Computed values

| crystal | symmetry | functional | remark | result |
|---|---|---|---|---|
| BiTaW₂O₁₀ | Amm2, orthorhombic | r²SCAN shifted to the HSE06 gap | - | calculated onset above band gap 0.96 eV; onset of direct absorption at 10 per μm 3.09 eV; direct absorption at 589 nm 0.00 per μm; efficiency of an ideal solar cell 0.5 μm thick by direct absorption 5.1 % |
| MgZnV₄O₁₀ | Amm2, orthorhombic | HSE06 | - | calculated band gap 3.57 eV |
| Ca₅Y | Cm, monoclinic | r2SCAN | - | nearest neighbours (Ca–Ca) 3.78 Å; nearest neighbours (Ca–Y) 3.82 Å |
| lithium trititanate | P2₁/m, monoclinic | HSE06 | - | calculated band gap 4.81 eV |
| Au2HfTe3 | P21/m | r²SCAN+rVV10 | - | nearest neighbours (Au–Te) 2.72 Å; nearest neighbours (Hf–Te) 2.77 Å |
| In₉Ga₂Sn | P4/mmm, tetragonal | r2SCAN | - | colour CIELAB (L*) 96; colour CIELAB (a*) 0.00; colour CIELAB (b*) 0.00; colour CIELAB (C*) 0.00 |
| KPbBr3 | R3c | r²SCAN+rVV10 shifted to the HSE06 gap | - | refractive index at 589 nm (across c) 2.10; refractive index at 589 nm (along c) 2.08 |
| Au₄In₂Si | P2₁/m, monoclinic | r2SCAN | - | mean Bader charge (Au) -0.69 e; mean Bader charge (In) 0.77 e; mean Bader charge (Si) 1.21 e |
| CaPd₆Ga₄ | P6̄m2, hexagonal | r2SCAN | - | unscreened plasma energy of free electrons 3.99 eV; least unscreened plasma energy over polarisations 3.89 eV; plasmonic quality −ε1/ε2 at 633 nm 0.37; sunlight absorbed by an opaque piece 38 %; daylight through a 10 nm film 29 %; width of hyperbolic range 0.00 eV |
| HfTiMn4 | R3m | r2SCAN | - | states at Fermi level with spin-orbit coupling 0.63 per eV per atom; cohesive energy with spin-orbit coupling 4.06 eV/atom |
| chromium niobate | C2/m, monoclinic | r²SCAN+U | - | hole mass (along c) 1.9 m_e; hole mass (normal to the bc plane) 7.4 m_e; hole mass (along b) 7.9 m_e |
| LaAu3 | P63/mmc | r2SCAN | metallic, and in good metals electrons carry most of the heat | bulk over shear modulus 3.55; longitudinal sound speed 2.95 km/s; transverse sound speed 1.34 km/s; mean sound speed 1.51 km/s; Debye temperature 158 K; minimum lattice thermal conductivity 0.39 W/(m K) |
| CsLi₂Cl₂F | Cmcm, orthorhombic | r²SCAN+rVV10 | - | nearest neighbours (Li–F) 1.88 Å; nearest neighbours (Li–Cl) 2.32 Å; nearest neighbours (Cs–Cl) 3.45 Å |
| K₃Mn₂S₄ | C2/c, monoclinic | r²SCAN+rVV10 | - | volume 25.4 Å³ per atom |
| BaP₃ | C2/m, monoclinic | HSE06 | - | calculated band gap 1.17 eV |
| Tl₂CaFeF₆ | I4/mmm, tetragonal | r²SCAN+U | - | electron mass (in the ab plane) 0.57 m_e; electron mass (along c) 0.34 m_e |
| Y₂AgO₂ | I4/mmm, tetragonal | r2SCAN | - | volume 18.2 Å³ per atom |
| Mg2Pd8Pt3 | P-1 | r2SCAN | - | elastic constant (C24) 5.7 GPa; elastic constant (C25) -12.7 GPa; elastic constant (C26) 22.6 GPa; elastic constant (C34) -16.2 GPa; elastic constant (C35) -9.9 GPa; elastic constant (C36) -11.6 GPa |
| SrGaSnH | P3m1 | r²SCAN + SOC | - | valence spin splitting 0.00 meV; conduction spin splitting 9 meV |
| RhIr2Pt2 | C2/m | r2SCAN | - | unscreened plasma energy of free electrons 6.69 eV; least unscreened plasma energy over polarisations 6.53 eV; plasmonic quality −ε1/ε2 at 633 nm 0.89; sunlight absorbed by an opaque piece 19 %; daylight through a 10 nm film 11 %; width of hyperbolic range 0.00 eV |
| Sc₃Zr₂S₈ | C2/m, monoclinic | r2SCAN | - | reflectance (450 nm) 34 %; reflectance (550 nm) 31 %; reflectance (633 nm) 27 %; reflectance (650 nm) 26 % |
| YIr₂P | I4₁/amd, tetragonal | r2SCAN | - | states at Fermi level with spin-orbit coupling 0.40 per eV per atom; cohesive energy with spin-orbit coupling 6.14 eV/atom |
| C16H12N4O4Zn | C2/c | r²SCAN+rVV10 | - | electron effective mass 13.00 electron masses |
| LaMg₅Ag₄ | P4/mmm, tetragonal | r2SCAN | - | states at the Fermi level per eV per atom of its element (La 5d) 1.68; states at the Fermi level per eV per atom of its element (La 4f) 0.20; states at the Fermi level per eV per atom of its element (Ag 4d) 0.028 |